Computed values

| compound | space group | system | functional | result |
|---|---|---|---|---|
| CuMnP₂O₈ | P2₁/m, monoclinic | T = 300 K | r2SCAN+U | median group velocity of heat-carrying phonons along the direction of highest thermal conductivity 2.3 km s⁻¹; median heat-carrier lifetime in the most thermally conductive direction 1.8 ps |
| arsenic dioxide | Pnma, orthorhombic | T = 300 K | r2SCAN+rVV10 | median phonon group velocity (heat-carrying modes, minimum-κ direction) 1.8 km s⁻¹; median lifetime of heat-carrying phonons along the direction of lowest thermal conductivity 12 ps |
| magnesium indium gallium fluoride MgInGaF₆ | P312, trigonal | T = 300 K | r2SCAN meta-GGA | median phonon group velocity (heat-carrying modes, minimum-κ direction) 1.1 km s⁻¹; median lifetime of heat-carrying phonons along the direction of lowest thermal conductivity 1.7 ps |
| iridium germanide IrGe | Pnma, orthorhombic | T = 600 K | r2SCAN meta-GGA | median phonon group velocity (heat-carrying modes, minimum-κ direction) 1.4 km s⁻¹; median lifetime of heat-carrying phonons along the direction of lowest thermal conductivity 4.0 ps |
| Sc2S3 | P-3m1 | at 600 K | r2SCAN+rVV10 | median phonon group velocity (heat-carrying modes, minimum-κ direction) 2.7 km s⁻¹; median lifetime of heat-carrying phonons along the direction of lowest thermal conductivity 33 ps |
| Al₃AsSe₃ | Cm, monoclinic | T = 300 K | r2SCAN+rVV10 | median phonon group velocity (heat-carrying modes, minimum-κ direction) 1.6 km s⁻¹; median lifetime of heat-carrying phonons along the direction of lowest thermal conductivity 40 ps |
| Sr2Cu(BO3)2 | C2/m | at 300 K | r2SCAN meta-GGA | median group velocity of heat-carrying phonons along the direction of highest thermal conductivity 2.6 km s⁻¹; median heat-carrier lifetime in the most thermally conductive direction 2.0 ps |
| HgIn4As4Se | R3m | at 600 K | r2SCAN+rVV10 | median group velocity of heat-carrying phonons along the direction of highest thermal conductivity 1.4 km s⁻¹; median heat-carrier lifetime in the most thermally conductive direction 5.7 ps |